First-principles data

- zincblende GaP [No. 216], rhenium-for-gallium substitution (Re(Ga)), charge 0, atom: Ga with 4 P at 2.36 to 2.38 Å, 3.9 Å from the defect: DFT (r2SCAN) Bader charge of Ga (ground state) 0.77 e, change in the Bader charge of Ga (from the perfect crystal) -0.03 e
- Si-N cleavage reaction in silicon nitride wet etching by aqueous H₂PO₄⁻ (model cluster Si(NHSiH₃)(NH₂)₂-NHSiH₃), 3 additional explicit water molecules, 1 M etchant, associative mechanism: ωB97M-V/C-PCM//B3LYP-D4 (remark: this method missed its lab check) Gibbs energy of the reactant complex relative to the separated reactants (25 °C) 18.2 kJ/mol, Gibbs energy of the first transition state relative to the separated reactants (Si-O forms, 25 °C) 48.4 kJ/mol, Gibbs energy of the first intermediate relative to the separated reactants (adduct, 25 °C) -5.7 kJ/mol, Gibbs energy of the second transition state relative to the separated reactants (H transfer, 25 °C) 19.9 kJ/mol, Gibbs energy of the second intermediate relative to the separated reactants (adduct, 25 °C) 20.8 kJ/mol, Gibbs energy of the third intermediate relative to the separated reactants (adduct, 25 °C) 18.5 kJ/mol
- YAG (Y3Al5O12) [Ia-3d], Ir on Y's site: hybrid DFT (HSE06) (remark: a charge may not be stable; the carriers may be the host's own) highest stable charge 3 e
- bare anatase TiO₂(101), reaction Ti(dmae)2* + Hdmae(g) → Ti(dmae)3* + H* (on O) (dmae = 2-dimethylaminoethoxide) at a top Ti atom (originally bonded to 5 O), lateral cell area of 1.55 nm²: RPBE//r²SCAN+rVV10 (remark: not checked against measurements; a state may be metastable; crowded by its periodic images) reaction energy of the ligand's uptake 1.31 eV
- antiparallel bilayer of GaSe-type AlSe on ZrS2 sliding from AbC AccA to AbC BaaB stacking, anion positions in capital letters, lowest plane first, strained to remove the lattice mismatch: r²SCAN+rVV10 (remark: not checked against measurements) lattice constant 3.710 Å, biaxial strain of the ZrS2 layer 0.90 %, biaxial strain of the GaSe-type AlSe layer -0.84 %, change in the electrostatic potential step (vacuum above minus below) -41.1 mV, switchable 2D polarization (half the magnitude of the change in the vertical dipole per area) 0.182 pC/m, interlayer binding energy (in AbC AccA stacking) 15.71 meV/Å²
- hydroxylated (101) surface of α-cristobalite SiO₂, 4.9 OH nm⁻², all single silanols, reaction O-Sb(NMe2)2* + H2S → O-Sb(NMe2)(SH)* + HNMe2 (co-reactant's ligand exchange; following O-H* + Sb(NMe2)3 → O-Sb(NMe2)2* + HNMe2; the grafted Sb is bonded to one O of the surface), 1.63 nm² slab cell: r²SCAN+rVV10 (remark: this method missed its lab check on barriers) activation barrier (from the adsorbed state) 0.30 eV, transition-state energy (relative to the separated reactants) -0.15 eV, reverse barrier (from the adsorbed products) 0.73 eV, overall barrier (largest rise from any state to a later one, desorption included) 0.47 eV
- hydroxylated (1̄11) surface of monoclinic HfO₂, bearing 2.3 terminal and 2.3 bridging OH groups per square nanometre, reaction W(CO)6 → W(CO)5* + CO (neutral ligand's displacement), 1.31 nm² slab cell: rev-vdW-DF2//r²SCAN+rVV10 (remark: not checked against measurements; a more strongly bound state lies off this path; the barrier may be largely the molecule's release from another site) activation barrier (from the adsorbed state) 1.34 eV, overall barrier (largest rise from any state to a later one, desorption included) 1.34 eV
- NbB₂ [No. 191], vacancy-mediated migration of rhenium, substitutional on the Nb site, paired with V_Nb: DFT (r2SCAN) (remark: this method missed its lab check; the ideal crystal is unstable in this method) activation energy of diffusion at a fixed vacancy concentration 4.88 eV
- clean monoclinic ZrO₂(1̄11) surface, surface Zr atom (bonded to 6 O, and to O of the adsorbate; 1.1 Å below the adsorbate-free surface's top heavy atom) beside intact adsorbed N2O, adsorbate coverage of 0.75 per nm²: r²SCAN ΔSCF on r²SCAN+rVV10 geometries (remark: its lab check passed, but had no case like this; less sure for a transition metal in a compound) core-level Zr 3d5/2 binding-energy shift (relative to the substrate's own line) 0.22 eV, initial-state part of the Zr 3d5/2 shift (relative to the substrate's own line) 0.18 eV, final-state (screening) part of the Zr 3d5/2 shift (relative to the substrate's own line) 0.04 eV
- loss of one H atom from adsorbed N₂H₄ to the Mo(321) surface, leaving NH₂NH* and H*, at a N(CH₃)₂ precoverage of 3.6 per nm², simulation cell of 1.11 nm² in the surface plane: rev-vdW-DF2 N-H distance in the transition state (breaking bond) 1.31 Å, magnitude of the transition state's imaginary frequency (rigid slab) 1164 cm-1, net Bader charge on the adsorbate in the transition state -0.35 e, zero-point correction to the forward barrier -0.17 eV
- monoclinic Ga₂O₃, rhenium-for-gallium substitution (Re(Ga)), charge +2, spin 1, on the Ga site with 6 O at a mean 2.00 Å, about C1 symmetry, nucleus: O with 2 Ga at 1.87 to 2.01 Å and 1 Re at 1.98 Å, 1.98 Å from the atom with the most spin: PBEsol on HSE06 geometries isotropic ¹⁷O hyperfine coupling a -3.01 MHz, axial ¹⁷O hyperfine coupling b (A∥ = a + 2b) -6.66 MHz, quadrupole coupling eQVzz/h of ¹⁷O 4.69 MHz, net spin on the atom (in its Voronoi cell) 0.151 electrons
- Mg on Ga's site with added H near the interface of pseudomorphic Al0.25Ga0.75N on GaN(0001), 4.0 Å into the Al0.25Ga0.75N from interface 1, the Ga face, (0001), of GaN against Al0.25Ga0.75N: HISS (remark: one site in one model; not checked against measurements) binding energy (positive if bound) relative to a free H atom (charge 0 before and after) 3.92 eV, binding energy (positive if bound) relative to a free H atom (Fermi level at the VBM of GaN) 3.92 eV, binding energy (positive if bound) relative to a free H atom (Fermi level at mid-gap of GaN) 2.36 eV, binding energy (positive if bound) relative to a free H atom (Fermi level at the CBM of GaN) 0.33 eV
- amorphous-phase InGaZnO₄, reaction Zn-O + CH3OH → Zn-OCH3 + H-O of one molecule with one Zn-O bond, single representative site, bond length 1.99 Å, nearest neighbors 5 O for the attacked Zn and 3 Zn and 1 Ga for the leaving O, whose other bonds lie at 101°, 105° and 132° to the breaking bond: PBE0-D3(BJ) on r²SCAN+rVV10 geometries (remark: barely checked against measurements; a learned potential made the glass; other bonds change too; probably about 0.2 eV too low, to judge by coupled cluster on molecules; the search is unsure in glasses with a metal; a higher saddle may lie on the way) transition-state energy (relative to the free gas and the empty glass) 3.80 eV, activation barrier (from the molecule's lowest state beside the bond) 0.29 eV
- homogeneous gas-phase protolytic reaction between SiHI₂NH₂ and NH₃ producing SiI₂(NH₂)₂ and H₂: transition-state theory with Eckart tunneling on r²SCAN-D4//ωB97X-D3(BJ) (remark: the same calculation in ωB97M-V missed its lab check on rates) log10 of the rate constant in cm³ molecule⁻¹ s⁻¹ (100 °C, high-pressure limit) -29.4, log10 of the rate constant in cm³ molecule⁻¹ s⁻¹ (200 °C, high-pressure limit) -26.4, log10 of the rate constant in cm³ molecule⁻¹ s⁻¹ (300 °C, high-pressure limit) -24.3, log10 of the rate constant in cm³ molecule⁻¹ s⁻¹ (400 °C, high-pressure limit) -22.8
- H-terminated GaN(0001), reaction Zn(C2H5)2(g) + H* → ZnC2H5* + C2H6(g) (exchange with a surface group; the molecule's C atom bonds to the surface group's H atom, and the rest of the molecule stays on the surface) at a surface Ga atom, three out of four top-layer atoms carry H, 1.05 nm² simulation cell: rev-vdW-DF2//r²SCAN+rVV10 (remark: not checked against measurements) adsorption energy before reaction (negative if bound) -0.88 eV, reaction energy (from the separated reactants to the separated products) -1.02 eV
- gas-phase reaction In(CF3)Cl2 → In(CF3)Cl + Cl: a collision-limit estimate on r²SCAN-D4//PBE0-D3(BJ) (remark: not checked against measurements) log10 of an upper bound on the high-pressure rate constant in s⁻¹ (200 °C) -22.2, log10 of an upper bound on the high-pressure rate constant in s⁻¹ (300 °C) -15.3, log10 of an upper bound on the high-pressure rate constant in s⁻¹ (400 °C) -10.5
- reaction Co(Me-amd)2* → Co(Me-amd)* + Me-amd* on Co/Si-terminated CoSi(100) precovered with 2.6 N(CH3)2 per nm², 1.56 nm² cell, Me-amd: N,N'-dimethylacetamidinate: r²SCAN+rVV10//rev-vdW-DF2 (remark: the same calculation in rev-vdW-DF2 missed its lab check on clean surfaces' barriers; a lower path may have been missed; DFT didn't follow the whole path; the slab's lower magnetic state isn't used; may be bound too weakly, as this method favours another spin) energy of the transition state relative to the gas-phase reactant -2.70 eV
- bare C54-TiSi2(001), C atom (bonded to 3 H and C; 3.2 Å above the adsorbate-free surface's top heavy atom; one of 5 alike) of intact adsorbed W(NtBu)2(NMe2)2, coverage 0.64 per nm²: r²SCAN on r²SCAN+rVV10 geometries (remark: the thin slab distorts; the surface is metastable, as it has a lower form; partly dissociated, with a bond stretched by over 18%; a bond of the surface opens) Bader charge of C (ground state) -0.04 e, Bader charge of C (with the core hole, counting its charge) -1.12 e, adsorbate's gain of Bader electrons with the core hole (which overstates the charge transfer) 0.54, range of the initial-state C 1s shifts over the like atoms (highest less lowest) 0.50 eV
- ligand-exchange pathway from TaCl₅ + GeH₄ to TaHCl₄ + GeH₃Cl in the gas phase: r²SCAN-D4//ωB97X-D3(BJ) (remark: not checked against measurements) activation enthalpy at 298 K (from separated reactants, singlet path) 90.3 kJ/mol
- gaseous Mo(NMe2)3, name: tris(dimethylamido)molybdenum: binary-encounter-Bethe (BEB) theory on G0W0 levels//ωB97X-D3(BJ) (remark: not checked against measurements) total electron-impact ionization cross section at 8 eV 0.260 Å², total electron-impact ionization cross section at 10 eV 1.85 Å², total electron-impact ionization cross section at 12 eV 3.59 Å², total electron-impact ionization cross section at 15 eV 7.07 Å², total electron-impact ionization cross section at 20 eV 14.4 Å², total electron-impact ionization cross section at 30 eV 24.5 Å²
- Ne/1H-WSe₂ (one Ne atom, free-standing monolayer, one top-side V_Se), at its physisorption minimum on the upper side: HSE06-D3(BJ) on r²SCAN+rVV10 geometries theoretical gap between the filled and empty levels at Γ (in a periodic sheet of 80 atoms) 1.74 eV
- ligand-exchange pathway from GeCl₄ + Ga(CH₃)₃ to GeCl₃CH₃ + Ga(CH₃)₂Cl in the gas phase: transition-state theory with Eckart tunneling on r²SCAN-D4//ωB97X-D3(BJ) (remark: not checked against measurements) log10 of the rate constant in cm³ molecule⁻¹ s⁻¹ (100 °C, high-pressure limit) -25.1, log10 of the rate constant in cm³ molecule⁻¹ s⁻¹ (200 °C, high-pressure limit) -22.9, log10 of the rate constant in cm³ molecule⁻¹ s⁻¹ (300 °C, high-pressure limit) -21.5, log10 of the rate constant in cm³ molecule⁻¹ s⁻¹ (400 °C, high-pressure limit) -20.5
- interstitial H near the Si(111)/SiO₂ interface, on the a-SiO₂ side, 3.4 Å from interface 1, bonds: 1 O at charge +1, 1 Si at charge -1: TASK (remark: one site in one model; one charge is only metastable; its rebonding leaves an atom further out short of a bond; the H stays a proton, with its electrons on the stack's own atoms; the same calculation in HSE06 missed its lab check) transition level above valence band of Si (+1/0) 1.51 eV
- non-crystalline Ga-Zn oxide of metal composition Ga:Zn = 5:1, O atom (bonded to 3 Ga; 3.52 Å from the defect) at interstitial H (charge +1; as a hydroxyl; nearest metals Ga at 2.3 Å, Ga at 2.4 Å, Ga at 2.5 Å, Ga at 2.6 Å and Ga at 3.4 Å): HSE06 on r²SCAN geometries (remark: such values missed their lab check; a learned potential made the glass; includes a lasting rearrangement of the glass) quadrupole coupling C_Q of ¹⁷O 5.97 MHz